{"compound": "zero-bias MIM junction of FE ZrO2(001) (Pca2_1) with Ta(110) on both sides", "system": "8 cation monolayers, bcc tantalum epitaxially strained to the film, atomically sharp interfaces, single domain, P measured from cubic fluorite", "method": "TASK on r²SCAN+rVV10 geometries", "remark": "the same calculation in HSE06 missed its lab check", "electron SBH at the interface on the tail side of the polarization vector [eV]": 1.27, "Schottky barrier for electrons ΦBn (P toward the contact) [eV]": 1.54, "p-type Schottky barrier with polarisation pointing away from the interface [eV]": 3.88, "p-type Schottky barrier with polarisation pointing towards the interface [eV]": 3.61}
{"compound": "sodium- and boron-codoped wurtzite ZnO, with 4.17% and 4.17% of cation sites occupied, respectively", "system": "fully relaxed, single Zn44Na2B2O48 SQS", "method": "r²SCAN+rVV10", "mean Z*⊥(O), perpendicular to c [e]": -2.05, "mean Z*33 of O (3 ∥ c) [e]": -2.10}
{"compound": "orthorhombic NiSi (nickel monosilicide)", "space_group": "Pnma", "system": "suspended 0.64 nm diameter [100]-oriented nanowire, 14 atoms per unit cell, composition Ni7Si7", "method": "RPBE on rescaled r²SCAN geometries", "remark": "partly reconstructed from the ideal cut; functionals differ widely on its moments", "DOS at EF [states/(eV atom)]": 0.872}
{"compound": "GaN (gallium(III) nitride)", "system": "substitutional platinum on the gallium site (Pt_Ga), overall spin moment 2 μB when the defect charge is -1, 1 μB when it is -2", "method": "HISS", "configuration coordinate displacement ΔQ for the -1/-2 transition [amu^½ Å]": 5.09, "largest atom displacement on changing charge state, -1/-2 [Å]": 0.35}